With r2SCAN+rVV10, we obtain for AlGaNAs in Pm, monoclinic an electronic density of states near the Fermi level (within about 0.4 eV) of 0.075 states/eV per atom.

Calculations on Sc2Mo4Al3C3 in Cmcm (+1.6% biaxial strain in the (001) plane) with DFT (LDA) yield an electronic density of states near the Fermi level (within about 0.4 eV) of 0.596 states/eV per atom.

With rev-vdW-DF2, we obtain for W2V2SeTe7 in Pm, monoclinic (same cell size and shape as W2Mo2SeTe7) an electronic density of states near the Fermi level (within about 0.4 eV) of 0.514 states/eV per atom.

Calculations on Sr3CuFe2O6 in P4/mmm, tetragonal (+1.5% [100] uniaxial strain) with DFT-PBE yield an electronic density of states near the Fermi level (within about 0.4 eV) of 0.382 states/eV per atom, a spin polarisation in the vicinity of the Fermi level of -60.04 %, a largest atomic spin magnetic moment of 3.026 μ_B, an energy relative to the unstrained structure of 1.658 meV atom⁻¹ and an axial stress under uniaxial loading (tensile positive) of 2.616 GPa.

With r2SCAN+SOC, we obtain for Sn6Ge5Si in Cm, monoclinic an electronic density of states near the Fermi level (within about 0.4 eV) of 0.057 states/eV per atom.

With DFT-PBEsol, we obtain for CrRe2O9 in P4/mmm, tetragonal (same cell size and shape as WRe2O9) (remark: doubtful) an electronic density of states near the Fermi level (within about 0.4 eV) of 0.256 states/eV per atom.

With DFT-PBEsol, we obtain for Ba3ZrNb2O9 in P-3m1 an electronic density of states near the Fermi level (within about 0.4 eV) of 0.234 states/eV per atom.

With DFT (LDA), we obtain for Cd3Pr in R-3m, rhombohedral ((0001) plane strained biaxially by +2%, remaining dimensions unchanged) (remark: doubtful) an electronic density of states near the Fermi level (within about 0.4 eV) of 2.352 states/eV per atom.

Calculations on VO2(B) with LDA+U yield an electronic density of states near the Fermi level (within about 0.4 eV) of 0.190 states/eV per atom, a spin polarisation in the vicinity of the Fermi level of 99.63 % and a largest atomic spin magnetic moment of 1.077 μ_B.

Calculations on Ni3S4 in Fd-3m with optB88-vdW yield an electronic density of states near the Fermi level (within about 0.4 eV) of 0.616 states/eV per atom.

Calculations on Si3C2Ge in P3m1 (at 20 GPa) with GFN1-xTB (tight binding) yield an electronic density of states near the Fermi level (within about 0.4 eV) of 0.145 states/eV per atom.

Calculations on Cs4PF in Pmn21, orthorhombic ((001) plane strained biaxially by +4.5%, remaining dimensions unchanged) with optB88-vdW (remark: doubtful: it relaxed to a cell whose proportions differ from the given one's by over 8%) yield an electronic density of states near the Fermi level (within about 0.4 eV) of 0.245 states/eV per atom, an energy relative to the unstrained structure of 20.60 meV atom⁻¹ and a ⟨σ∥⟩ (tension positive) of 1.666 GPa.

With PBE+D3(BJ), we obtain for HfSnS4 in C2/m, monoclinic (same cell size and shape as TiSnS4) an electronic density of states near the Fermi level (within about 0.4 eV) of 0.098 states/eV per atom.

Calculations on AgAu3O8 in Amm2, orthorhombic (same cell size and shape as AgCu3O8) with revPBE+D3(BJ) yield an electronic density of states near the Fermi level (within about 0.4 eV) of 0.487 states/eV per atom.

With DFT-r2SCAN, we obtain for Ta2V3Si in P63/mmc, hexagonal an electronic density of states near the Fermi level (within about 0.4 eV) of 0.972 states/eV per atom.

With DFT-r2SCAN, we obtain for Ti2W2AlC3 in P3m1 (+2% uniaxial strain along [0001], other dimensions held) an electronic density of states near the Fermi level (within about 0.4 eV) of 0.287 states/eV per atom, an energy relative to the unstrained structure of 5.281 meV atom⁻¹ and an axial stress under uniaxial loading (tensile positive) of 7.176 GPa.